[VASP (PBE)] type-A CoSi₂/Si interface with Ni first and a doping concentration of 3 × 10²⁰ cm⁻³: depth of the Fermi level in the slab's own bands = 0.00 eV, log10 of the n-type contact resistance-area product = -9.10 Ω cm², log₁₀ of the contact resistivity for p-type doping = -8.89 Ω cm²